First-principles data

With DFT-PBEsol, we obtain for tetragonal Ba2O6PrRu (space group #123) (ε_[100] = +4.5%, uniaxial) (remark: doubtful: the run may have ended in a false, metastable or unconverged electronic or spin state) a net magnetization of 0.13 μB per atom.
Calculations on L12 Fe3Ga (space group Pm-3m) (+2% uniaxial strain along [110], other dimensions held) with SCAN yield a net magnetization of 1.83 μB per atom.
Calculations on monoclinic FeTa4V (space group #12) with hybrid DFT (HSE06) yield a net magnetization of 0.38 μB per atom.
Calculations on tetragonal Fe2MnNi5Pt2 (space group #123) with DFT (r2SCAN) yield a net magnetization of 1.34 μB per atom.